r2SCAN gives tetragonal UIrGa5 (001) in P4/mmm, no. 123 (outermost layer half a layer of Ir, subsurface 2 Ga) an E_vac − EF of 4.5 eV.
r2SCAN with HSE06 band edges gives substitutional La on the Hf site in ferroelectric orthorhombic hafnium dioxide a ZPL (e⁻ capture at q = 0) of 5.27 eV, a structural relaxation energy after a defect of charge 0 captures an electron of 1.21 eV, an average phonon energy ⟨ħω⟩ for electron trapping at a defect of charge 0 of 53 meV, a lower-bound estimate of the Huang–Rhys parameter S for electron trapping in charge state 0 of 22.7, a classical activation energy for non-radiative electron capture by a centre of charge 0 of 3.41 eV and a photoluminescence peak energy for radiative recombination of a conduction-band electron with the defect in charge state 0 of 4.06 eV.
HSE06 gives hexagonal SrAgP (0001) in P63/mmc, no. 194 (outermost layer half a layer of Sr, subsurface AgP, from the bulk band edges) (remark: The ionisation energy lies outside the usual range, so it may be wrong) an electron affinity of 0.4 eV.
r2SCAN+U predicts that huntite-type lanthanum ferroborate (11-23) (outermost layer O, subsurface half a layer of O, La (out of LaO), half a layer of B, half a layer of O, O, BO, half a layer of Fe, O (out of 3 O) and O and, on the other side, outermost layer 2 O (out of 3 O), subsurface B, half a layer of Fe, O, half a layer of O, Fe, half a layer of B, O (out of LaO), half a layer of O and 3 O) has a surface energy averaged over both terminations of 0.98 J m-2, an E − E_VBM of occupied surface states of 0.54 eV, a bulk CBM minus lowest unoccupied surface-state energy of 0.61 eV and a mean tensile surface stress τ (in-plane average) of 0.9 N/m.
r2SCAN+rVV10 predicts that the (110) surface of C10H10Cl4MnN2 in C2/c (ending in HCl over Mn) has a m_loc of the uppermost Mn sites of 4.23 μ_B.
r2SCAN+rVV10 with HSE06 band edges predicts that a Si-on-Al antisite defect in tetragonal Al2SiTe in I-42d, no. 122 has a ZPL (h⁺ capture at q = -1) of 1.12 eV, a structural relaxation energy after a defect of charge -1 captures a hole of 0.54 eV, an average phonon energy ⟨ħω⟩ for hole trapping at a defect of charge -1 of 24 meV, a lower bound to the Huang-Rhys S factor for hole capture at a centre in charge state -1 of 22.8, a classical energy barrier for hole capture by multiphonon emission at charge -1 of 0.16 eV and a free-to-bound emission peak (radiative hole capture, initial q = -1) of 0.59 eV.
r2SCAN predicts that monoclinic HfZr5C6 (131) in C2/m, no. 12 (outermost layer HfZr5C6, subsurface HfZr5C6) has a γ_surf of 1.7 J m-2.
r2SCAN gives the (111) surface of CrCoPt2 in P4/mmm (ending in CrCoPt2 over CrCoPt2) an isotropic surface stress f (tensile positive) of 2.1 N/m.